Calculated properties

the reaction BH2OC(CH3)(CHC(CH3)(O))* → BHOC(CH3)(CHC(CH3)(O))* + H* on Ru(10-11)
functional: RPBE//rev-vdW-DF2
remark: further bonds break past the saddle; the top lies below the separated reactants or products
barrier height from the adsorbed reactant to the transition state: -0.02 eV
transition-state energy referenced to the vapour-phase reactant: -0.87 eV

the gas-phase ion-pair formation e⁻ + WF4Cl → WF4⁺ + Cl⁻ + e⁻
functional: CCSD(T)//ωB97X-D3(BJ)
remark: not checked against measurements
minimum energy thermochemically required for the reaction at 0 K: 8.70 eV

SiH₂I* → SiHI* + H* on Co/Si-terminated CoSi(100)
functional: r2SCAN+rVV10//rev-vdW-DF2
remark: not checked against measurements; a bond is so stretched that an adsorbate may be little more than its pieces; the slab's lower magnetic state isn't used
reaction energy relative to isolated adsorbed species, without coadsorbate interactions: 0.34 eV

F-substituted monolayer MoS₂ with 1.4 S atoms per nm² replaced, in-plane supercell area: 1.40 nm2
functional: RPBE//r2SCAN+rVV10
vacuum-level shift ΔE_vac from the unmodified surface, with the slab-interior potential as reference: 0.07 eV

reaction CH₃C(C)O* + O* → CH₂C(C)O* + OH* on the Mo(110) surface
functional: harmonic transition-state theory on optB88-vdW//rev-vdW-DF2
remark: the same calculation in rev-vdW-DF2 missed its lab check on barriers
base-10 logarithm of the per-site forward rate constant in s⁻¹ at 200 °C and unit coverages: -2.5
base-10 logarithm of the per-site forward rate constant in s⁻¹ at 300 °C and unit coverages: 0.1
base-10 logarithm of the per-site forward rate constant in s⁻¹ at 400 °C and unit coverages: 1.9
log10 of the reverse reaction rate per site in s⁻¹ at unit coverages and 300 °C: 8.4

the gas-phase dissociative electron attachment e⁻ + CHF2O → COF2⁻ + H, parent molecule: difluoromethoxy radical
functional: B2GP-PLYP-D3(BJ)//ωB97X-D3(BJ)
remark: not checked against measurements
minimum energy thermochemically required for the reaction at 0 K: 0.07 eV

bis(hexafluoroacetylacetonato)palladium adsorbed on α-cristobalite SiO2(101) with 4.9 single silanols per nm², not dissociated, surface concentration 0.61E14 cm-2
functional: ωB97M-V//r2SCAN+rVV10
remark: the same calculation in r2SCAN+rVV10 missed its lab check
E_slab+ads − E_slab − E_ads,free: -1.27 eV

TiN(100) (clean surface), full inhibitor layer of butanal (bound by butanal → C4H7O* + ½ H2), 1.78 nm² surface unit cell, packing density 5.6 molecules/nm²
functional: r2SCAN+rVV10
mean d_O-Ti at the adsorbate-surface interface: 1.87 angstrom
mean d_C-Ti at the adsorbate-surface interface: 2.59 angstrom
mean charge of a molecule's largest adsorbed fragment from Bader analysis: -0.57 e
change in cell dipole moment relative to the uninhibited surface, positive with the positive end outward: -0.85 e Å

reaction Ti(CH3)2Cp2(g) + 3 Al(CH3)3(g) → Al3Ti(s) + 21/5 CpH(g) + 89/10 H2(g)
functional: ωB97M-V with measured sublimation enthalpies and rev-vdW-DF2's formation energy of the solid
remark: this method missed its lab check
heat of reaction at 298 K (ΔH): 5.69 eV

CoSi2 [Fm-3m], (111) surface, outer planes as cut: Co/Si/Si/Co at depths of 0.0/0.8/2.3/3.1 Å
functional: rev-vdW-DF2
remark: not checked against measurements
surface energy per unit area (at mid-range chemical potentials): 3.10 J/m^2
surface energy per unit area (Si-poor limit): 2.99 J/m^2
surface energy per unit area (Si-rich limit): 3.20 J/m^2

loss of F⁻ from CF₂BrI on gas-phase electron attachment to leave neutral CFBrI
functional: CCSD(T)//ωB97X-D3(BJ)
remark: not checked against measurements
minimum energy thermochemically required for the reaction at 0 K: 1.41 eV

aqueous cleavage of the Sn-O bond of Sn(OH)3-OSn(OH)2CH3 (a cluster model of a tin-oxo resist) by HF with H3O⁺, 3 extra explicit H2O, [preassociated etchant] = 1 M, via initial coordination of the entering group to the metal
functional: PBE0-D3(BJ)/SMD//B3LYP-D4
remark: this method missed its lab check; the metal has fewer neighbors than in many solids, so may react far more easily than its film; the metal may hold too few waters; ωB97M-V's barriers on metals are below measured ones; forms with a further bridge, which can be much lower, were left out
ΔG‡ at 25 °C (maximum rise in G from the reactants or any prior minimum): 41.8 kJ/mol
log₁₀(k_TST/s⁻¹) per bond (25 °C, [preassociated etchant] = 1 M): 5.5